Computed values

[PBEsol] (100) TaVSi surface (P4/nmm, #129), slab thickness = 5.3 Å: calculated energy gap = 0.0 eV
[HSE06] (100) Tl2ZnSiTe4 surface (I-42m, #121), slab thickness = 4.2 Å: calculated energy gap = 1.2 eV